Computed values

Compound; Space group; System; expt.; Functional; Result
HfFe4Zr; F-43m; with the lattice vectors of HfFe4Pd; -; DFT (LDA); "density of electronic states g(E) within roughly 0.2 eV on either side of the Fermi level 1.245 states/eV per atom; spin polarisation of the electronic states near the Fermi level -25.51 %; max. atomic spin moment m_s 0.717 μ_B"
Sc5GaTe4; I4/m; -; -; DFT (r2SCAN); density of electronic states g(E) within roughly 0.2 eV on either side of the Fermi level 0.492 states/eV per atom
VRhCoIr; Pmmm; -; -; BLYP; "density of electronic states g(E) within roughly 0.2 eV on either side of the Fermi level 0.643 states/eV per atom; mean Fermi velocity ⟨v_F⟩ 4.168 10⁵ m/s"
GeBi2Se4; R-3m; -0.8% isotropic strain within the (0001) plane; -; DFT-PBEsol; "density of electronic states g(E) within roughly 0.2 eV on either side of the Fermi level 0.435 states/eV per atom; strain energy 0.748 meV per atom; ⟨σ_∥⟩ (tension positive) -0.480 GPa"
NaGaBi; C2/m; +3.6% shear strain between [100] and [010]; -; PBEsol+D3(BJ); density of electronic states g(E) within roughly 0.2 eV on either side of the Fermi level 0.107 states/eV per atom
MnAl; Pm-3m; under uniaxial strain of +0.75% in the [111] direction; unstrained MnAl (τ, P4/mmm): ordered moment 1.94 μB (for Mn); DFT (r2SCAN); "density of electronic states g(E) within roughly 0.2 eV on either side of the Fermi level 0.509 states/eV per atom; mean Fermi velocity ⟨v_F⟩ 5.670 10⁵ m/s; spin polarisation of the electronic states near the Fermi level -36.22 %; max. atomic spin moment m_s 3.193 μ_B"
ZrW2C3; Immm; with the lattice vectors of ZrTa2C3; -; DFT (r2SCAN); density of electronic states g(E) within roughly 0.2 eV on either side of the Fermi level 0.427 states/eV per atom
Cs2PbSi; Cmcm; -; -; DFT (r2SCAN); density of electronic states g(E) within roughly 0.2 eV on either side of the Fermi level 0.667 states/eV per atom
AgCuCoSn; Pmmm; +4.5% shear strain between [010] and [100]; -; DFT (r2SCAN); "density of electronic states g(E) within roughly 0.2 eV on either side of the Fermi level 0.619 states/eV per atom; mean Fermi velocity ⟨v_F⟩ 3.792 10⁵ m/s; strain energy 8.178 meV per atom; stress in shear 4.012 GPa"
ZrNi2As2; I4/mmm; -; -; hybrid DFT (HSE06); density of electronic states g(E) within roughly 0.2 eV on either side of the Fermi level 0.345 states/eV per atom
Ti2C; P-3m1; -; -; DFT (r2SCAN); "density of electronic states g(E) within roughly 0.2 eV on either side of the Fermi level 0.708 states/eV per atom; mean Fermi velocity ⟨v_F⟩ 2.682 10⁵ m/s"
YVOSe2; C2/m; (001)-layered antiferromagnetic order; -; BEEF-vdW; "density of electronic states g(E) within roughly 0.2 eV on either side of the Fermi level 0.664 states/eV per atom; max. atomic spin moment m_s 1.827 μ_B"